Simulation summary

When tetragonal WMn₂Co₄Ge in No. 141 is calculated with r2SCAN, the net spin moment is 1.50 μ_B/atom.
When orthorhombic Cs₂SrCaTh₂Cl₁₄ in No. 63 is calculated with r2SCAN+rVV10, the volumetric mass density is 3.88 g/cm3 and the cohesion energy is 4.46 eV/atom.
When triclinic Hg₂AlCl₄ in No. 2 is calculated with r2SCAN+D4, the net spin moment is 0.00 μ_B/atom.
When defect chalcopyrite HgGa₂Te₄ is calculated with r2SCAN, the heat of formation is -0.37 eV/atom.